Calculations on an O atom in an interstitial position near the boundary between monoclinic HfO2(001) and amorphous SiO2 (0.3 Å into the monoclinic HfO2 from interface 2, bonded to 2 Si at charge +2, bonded to 2 Si at charge -2) with HSE06 (remark: one site in one model; a metastable level; the defect moves or rebonds away from this site; this method missed its lab check) yield a Fermi level above the monoclinic HfO2 VBM at which charge states 0 and -1 have equal formation energy of 2.79 eV, an energy of the monoclinic HfO2 CBM above the (0/-1) defect transition level of 2.89 eV, a defect level (0/-1) above EV of a-SiO2 of 3.40 eV, a separation between the amorphous SiO2 conduction-band edge and the 0/-1 trap level, EC − Et of 4.07 eV, a Fermi level above the monoclinic HfO2 VBM at which charge states -1 and -2 have equal formation energy of 2.15 eV and an energy of the monoclinic HfO2 CBM above the (-1/-2) defect transition level of 3.53 eV.